Compound & System & Theory & Lattice constant a [Å] & Doped-site bond distance d_avg, averaged over the 6 nearest neighbours [Å] & Volumetric strain based on volume per atom [%] \\
\hline
η-Zr4Ru2N & W incorporated on the Zr sublattice (6-fold site), 1/16 substitution & r²SCAN & 12.33 & 2.607 & -0.917 \\